Calculated properties

Task: estimate the r2SCAN+U and HSE06 result for Ca2TiTaO6 in P2_1/m, no. 11.
Answer: strongest infrared line 226 cm-1, strongest infrared line's intensity 1660 km/mol, total infrared intensity 12192 km/mol and highest polar longitudinal frequency 785 cm-1

Q: What does r²SCAN give for SrCaF4 in I4_1/amd, no. 141?
A: The strongest infrared line is 240 cm-1, the strongest infrared line's intensity is 625 km/mol, the total infrared intensity is 1461 km/mol and the highest polar longitudinal frequency is 431 cm-1.

Task: estimate the r²SCAN result for TlAlMo2O8 in P-3m1.
Answer: strongest infrared line 870 cm-1, strongest infrared line's intensity 4622 km/mol, total infrared intensity 9591 km/mol and highest polar longitudinal frequency 1004 cm-1

Q: What does r2SCAN+rVV10 and HSE06 give for C3H10Mn2N2Se2 in Cmc2_1, no. 36?
A: The strongest infrared line is 3371 cm-1, the strongest infrared line's intensity is 738 km/mol, the total infrared intensity is 4452 km/mol and the highest polar longitudinal frequency is 3378 cm-1.

Q: What does r²SCAN give for TmMoO4F in P2_1/c, no. 14?
A: The strongest infrared line is 730 cm-1, the strongest infrared line's intensity is 1222 km/mol, the total infrared intensity is 4954 km/mol and the highest polar longitudinal frequency is 998 cm-1.

Q: What does r2SCAN+U give for MgNiO3 in R-3, no. 148?
A: The strongest infrared line is 640 cm-1, the strongest infrared line's intensity is 815 km/mol, the total infrared intensity is 2591 km/mol and the highest polar longitudinal frequency is 709 cm-1.

Q: What does r²SCAN give for HfZrO4 in I41md?
A: The strongest infrared line is 448 cm-1, the strongest infrared line's intensity is 2113 km/mol, the total infrared intensity is 6939 km/mol and the highest polar longitudinal frequency is 735 cm-1.

Task: estimate the r²SCAN result for Ca2Hf7O16 in R-3, no. 148.
Answer: strongest infrared line 296 cm-1, strongest infrared line's intensity 5643 km/mol, total infrared intensity 24797 km/mol and highest polar longitudinal frequency 745 cm-1

Task: estimate the r²SCAN result for MgRh2SnO6 in R3, no. 146.
Answer: strongest infrared line 546 cm-1, strongest infrared line's intensity 1654 km/mol, total infrared intensity 5264 km/mol and highest polar longitudinal frequency 658 cm-1

Q: What does r²SCAN give for TlCuHfS3 in Cmcm, no. 63?
A: The strongest infrared line is 145 cm-1, the strongest infrared line's intensity is 1114 km/mol, the total infrared intensity is 3007 km/mol and the highest polar longitudinal frequency is 323 cm-1.

Task: estimate the r2SCAN+rVV10 and r2SCAN result for WOF4 in I4, no. 79.
Answer: strongest infrared line 895 cm-1, strongest infrared line's intensity 1175 km/mol, total infrared intensity 2432 km/mol and highest polar longitudinal frequency 1032 cm-1

Q: What does r2SCAN and HSE06 give for CuMg5O6 in C2/m, no. 12?
A: The strongest infrared line is 428 cm-1, the strongest infrared line's intensity is 2227 km/mol, the total infrared intensity is 7219 km/mol and the highest polar longitudinal frequency is 714 cm-1.

Q: What does r²SCAN give for La2Cu2O2TeS in P4mm?
A: The strongest infrared line is 300 cm-1, the strongest infrared line's intensity is 2682 km/mol, the total infrared intensity is 5657 km/mol and the highest polar longitudinal frequency is 536 cm-1.

Q: What does r2SCAN+rVV10 and r2SCAN give for Hg(ClO3)(OH) in Pbcm?
A: The strongest infrared line is 3289 cm-1, the strongest infrared line's intensity is 2224 km/mol, the total infrared intensity is 5113 km/mol and the highest polar longitudinal frequency is 3367 cm-1.

Q: What does r2SCAN+U and HSE06 give for CoHfF6 in R-3, no. 148?
A: The strongest infrared line is 495 cm-1, the strongest infrared line's intensity is 1163 km/mol, the total infrared intensity is 2486 km/mol and the highest polar longitudinal frequency is 618 cm-1.

Q: What does r²SCAN give for Ba2SnF8 in C2/m, no. 12?
A: The strongest infrared line is 231 cm-1, the strongest infrared line's intensity is 405 km/mol, the total infrared intensity is 2409 km/mol and the highest polar longitudinal frequency is 635 cm-1.

Task: estimate the r2SCAN and HSE06 result for Ag(BF4)3 in R3c.
Answer: strongest infrared line 656 cm-1, strongest infrared line's intensity 2846 km/mol, total infrared intensity 11280 km/mol and highest polar longitudinal frequency 1303 cm-1

Q: What does r²SCAN give for Ca4Bi6O13 in Amm2, no. 38?
A: The strongest infrared line is 354 cm-1, the strongest infrared line's intensity is 2275 km/mol, the total infrared intensity is 19551 km/mol and the highest polar longitudinal frequency is 714 cm-1.

Q: What does r2SCAN+rVV10 and r2SCAN give for Ba2HfTe2S2 in I4/mmm, no. 139?
A: The strongest infrared line is 320 cm-1, the strongest infrared line's intensity is 2124 km/mol, the total infrared intensity is 4361 km/mol and the highest polar longitudinal frequency is 377 cm-1.

Q: What does r2SCAN+rVV10 and r2SCAN give for cubic Cs3Sb in Fm-3m, no. 225?
A: The strongest infrared line is 46 cm-1, the strongest infrared line's intensity is 170 km/mol, the total infrared intensity is 314 km/mol and the highest polar longitudinal frequency is 94 cm-1.

Task: estimate the r²SCAN result for BaAg2MgV2O8 in P-3.
Answer: strongest infrared line 782 cm-1, strongest infrared line's intensity 4600 km/mol, total infrared intensity 9605 km/mol and highest polar longitudinal frequency 930 cm-1

Task: estimate the r²SCAN result for LuP3O9 in Cc, no. 9.
Answer: strongest infrared line 1085 cm-1, strongest infrared line's intensity 1541 km/mol, total infrared intensity 10846 km/mol and highest polar longitudinal frequency 1332 cm-1

Q: What does r2SCAN and HSE06 give for CaGd2O4 in Pnma, no. 62?
A: The strongest infrared line is 224 cm-1, the strongest infrared line's intensity is 1176 km/mol, the total infrared intensity is 5888 km/mol and the highest polar longitudinal frequency is 631 cm-1.

Task: estimate the r2SCAN and HSE06 result for Ca2Cu(PO4)2 in P-1, no. 2.
Answer: strongest infrared line 986 cm-1, strongest infrared line's intensity 1845 km/mol, total infrared intensity 7773 km/mol and highest polar longitudinal frequency 1125 cm-1